First-principles data

crystal & space group & case & functional & result \\
\hline
Ta3W6Mo & #123 & - & r2SCAN & weighted surface energy of the Wulff shape 3.415 J m⁻²; equilibrium morphology flatness 1.03; Wulff shape elongation 1; Wadell sphericity of the Wulff polyhedron 0.95; ΔEf (5 nm particle) 0.321 eV/atom \\
MgO2 & Pa-3 & face: (1 1 1) & r2SCAN & weighted surface energy of the Wulff shape 1.05 J m⁻²; fraction of the Wulff shape covered by the predominant {hkl} family 100 %; equilibrium morphology flatness 1; Wulff shape elongation 1; Wadell sphericity of the Wulff polyhedron 0.806; ΔEf (5 nm particle) -1.798 eV/atom \\
famatinite Cu3SbS4 & #121 & - & PBEsol & weighted surface energy of the Wulff shape 0.353 J m⁻²; fraction of the Wulff shape covered by the predominant {hkl} family 53 %; equilibrium morphology flatness 1.05; Wulff shape elongation 1; Wadell sphericity of the Wulff polyhedron 0.92; ΔEf (5 nm particle) -0.202 eV/atom \\
Sr2Ir3O8 & #166 & - & r2SCAN & weighted surface energy of the Wulff shape 1.07 J m⁻²; equilibrium morphology flatness 1.377; Wulff shape elongation 1; Wadell sphericity of the Wulff polyhedron 0.93; ΔEf (5 nm particle) -1.473 eV/atom \\
MgRuO4 & #65 & - & r2SCAN & weighted surface energy of the Wulff shape 0.84 J m⁻²; fraction of the Wulff shape covered by the predominant {hkl} family 26.7 %; equilibrium morphology flatness 1.03; Wulff shape elongation 1.04; Wadell sphericity of the Wulff polyhedron 0.93; ΔEf (5 nm particle) -1.477 eV/atom \\
ScNi3Ga2 & #164 & - & r2SCAN & weighted surface energy of the Wulff shape 1.508 J m⁻²; fraction of the Wulff shape covered by the predominant {hkl} family 51 %; equilibrium morphology flatness 1.34; Wulff shape elongation 1; Wadell sphericity of the Wulff polyhedron 0.93; ΔEf (5 nm particle) -0.344 eV/atom \\
Sc2NpO6 & #150 & - & r2SCAN & weighted surface energy of the Wulff shape 1.051 J m⁻²; Wulff shape elongation 1; Wadell sphericity of the Wulff polyhedron 0.93; ΔEf (5 nm particle) -3.357 eV/atom \\
InSiS3 & #148 & - & r²SCAN+rVV10 & weighted surface energy of the Wulff shape 0.31 J m⁻²; fraction of the Wulff shape covered by the predominant {hkl} family 61 %; equilibrium morphology flatness 3.94; Wulff shape elongation 1; Wadell sphericity of the Wulff polyhedron 0.70; ΔEf (5 nm particle) -0.667 eV/atom \\